formula  symmetry  case  theory  cleavage energy [J/m2]
hexagonal BN  P-6m2, #187  two-dimensional (2D) nanosheet, 2 layers thick  r2SCAN+rVV10  0.39
2H-WSSe  -  two-dimensional (2D) nanosheet, layer count 1  PET-OMAD-S+D3(BJ) (machine-learned potential)  0.94
In3Ga3Se5Te  Cm  sheet, 1 layer  PBE+D3(BJ)  0.31
monoclinic PdTa<sub>2</sub>N<sub>3</sub>Br<sub>3</sub>  Cm, #8  two-dimensional (2D) nanosheet, layer count 1  PBE+D3(BJ)  0.39
BiVC2  P63mc  sheet, 1 layer  PBE+D3(BJ)  0.55
tetragonal SnPb<sub>3</sub>O<sub>4</sub>  I4mm, #107  two-dimensional (2D) nanosheet, layer count 1  rVV10  0.48
monoclinic SnGeSSe<sub>3</sub>  Cm, #8  two-dimensional (2D) nanosheet, 2 layers thick  PET-OMAD-S+D3(BJ) (machine-learned potential)  0.63
monoclinic W<sub>2</sub>S<sub>3</sub>Se  C2/m, #12  two-dimensional (2D) nanosheet, 2 layers thick  CHGNet 0.3.0+D3(BJ) (machine-learned potential)  0.51
monoclinic WMo<sub>2</sub>S<sub>3</sub>Se<sub>3</sub>  Cm, #8  two-dimensional (2D) nanosheet, 2 layers thick  PBE+D3(BJ)  0.56
rhombohedral BiSbSe<sub>3</sub>  R3m, #160  two-dimensional (2D) nanosheet, 3 layers thick  PET-OMAD-S+D3(BJ) (machine-learned potential)  0.68
monoclinic Sb<sub>4</sub>SSe<sub>3</sub>Te<sub>2</sub>  Cm, #8  two-dimensional (2D) nanosheet, 2 layers thick  r2SCAN+rVV10  0.36
trigonal TiS<sub>2</sub>  P-3m1, #164  two-dimensional (2D) nanosheet, 3 layers thick  optB88-vdW  0.48
InGaSSe  R3m  sheet, 1 layer  PET-OMat-S+D3(BJ) (machine-learned potential)  0.30
InSbSe3  R3m  sheet, 1 layer  r2SCAN+D3(BJ)  0.32
monoclinic Sn<sub>3</sub>SSe<sub>5</sub>  Cm, #8  two-dimensional (2D) nanosheet, 2 layers thick  PBE+D3(BJ)  0.36
orthorhombic PbBr<sub>2</sub>  Cmce, #64  two-dimensional (2D) nanosheet, 2 layers thick  LDA  0.15
trigonal AlScO<sub>3</sub>  P3m1, #156  two-dimensional (2D) nanosheet, 3 layers thick  PBE+D3(BJ)  1.68
rhombohedral Bi2Te3  R-3m  sheet, 1 layer  PBE+D3(BJ)  0.46
rhombohedral Cr<sub>2</sub>Cl<sub>3</sub>Br<sub>3</sub>  R3, #146  two-dimensional (2D) nanosheet, layer count 1  rev-vdW-DF2  0.22
trigonal SnSSe  P3m1, #156  two-dimensional (2D) nanosheet, layer count 1  PBE+D3  0.31
rhombohedral GaS  R3m, #160  two-dimensional (2D) nanosheet, 4 layers thick  PBE+D3(BJ)  0.30
rhombohedral Sb<sub>2</sub>S<sub>3</sub>  R-3m, #166  two-dimensional (2D) nanosheet, layer count 1  PBE+D3(BJ)  0.35
monoclinic MoReS<sub>4</sub>  C2/m, #12  two-dimensional (2D) nanosheet, layer count 1  PBE+D3(BJ)  0.59
ScNbS2Se2  C2/m  sheet, 2 layers  PBE+D3(BJ)  0.41
rhombohedral GeSb<sub>2</sub>Te<sub>4</sub>  R3m, #160  two-dimensional (2D) nanosheet, layer count 1  LDA  0.33
1T-TiSe<sub>2</sub>  P-3m1, #164  two-dimensional (2D) nanosheet, layer count 1  optB88-vdW  0.41
monoclinic HfSn<sub>3</sub>S<sub>8</sub>  C2/m, #12  two-dimensional (2D) nanosheet, layer count 1  PBE+D3(BJ)  0.33
monoclinic Ge<sub>2</sub>SSe  P2<sub>1</sub>/m, #11  two-dimensional (2D) nanosheet, 3 layers thick  rev-vdW-DF2  0.51
trigonal ZrTe<sub>2</sub>  P-3m1, #164  two-dimensional (2D) nanosheet, 4 layers thick  PBE+D3(BJ)  0.62
monoclinic AlBr<sub>3</sub>  C2/m, #12  two-dimensional (2D) nanosheet, 2 layers thick  PBE+D3(BJ)  0.21
rhombohedral MnBi<sub>2</sub>Te<sub>4</sub>  R-3m, #166  two-dimensional (2D) nanosheet, 2 layers thick  LDA  0.33
2H-WS<sub>2</sub>  P6<sub>3</sub>/mmc, #194  two-dimensional (2D) nanosheet, layer count 1  rev-vdW-DF2  0.37